First-principles data

| formula | symmetry | method | result |
|---|---|---|---|
| CdC2Br2 | R-3m | r2SCAN+D4 | net magnetization 0.00 μB per atom |
| WFe₆Si | P4/mmm | r2SCAN meta-GGA | μ0H_a (r2SCAN, self-consistent) 5.6 T; self-consistent r2SCAN magnetic hardness parameter 1.40; upper bound on (BH)_max from self-consistent r2SCAN 404 kJ/m³; r²SCAN-calculated μ_0M_s 1.43 T |
| KMgIrH6 | P3m1 | r2SCAN meta-GGA | mean atomic volume 17.1 Å^3/atom |
| antifluorite diiridium phosphide(111) slab | - | r2SCAN meta-GGA | E_vac − EF 5.00 eV |
| Li₃MgNi₃RuO₈ | Cmm2 | r2SCAN+U | maximum atomic magnetic moment μ_max 1.65 μB; spontaneous magnetization 0.00 T; energy of the lowest non-ferromagnetic order relative to the ferromagnetic state -49.2 meV per magnetic atom |
| MgNi₃P₂ | Amm2 | r2SCAN meta-GGA | net magnetization 0.00 μB per atom |
| Bi4Fe2O9 | P1 | r2SCAN+rVV10 | formation energy per atom -1.39 eV/atom |
| CoS (cobalt(II) sulfide) | P6₃mc | r2SCAN+rVV10 | net magnetization 0.00 μB per atom |
| Ca₃Hf₂Ge | Pm | r2SCAN meta-GGA | mean atomic volume 30.1 Å^3/atom |
| MgPdV₂O₆ | P1 | r2SCAN+U | density 5.05 g/cc; energy relative to competing phases 131 meV atom⁻¹ |
| CsCr₂F₆ | Imma | r2SCAN meta-GGA | density 4.06 g/cc; energy relative to competing phases 6 meV atom⁻¹; crystal binding energy relative to isolated atoms 4.47 eV/atom |
| Sc₃Ti₄N₈ | C2/m | r2SCAN meta-GGA | net magnetization 0.00 μB per atom |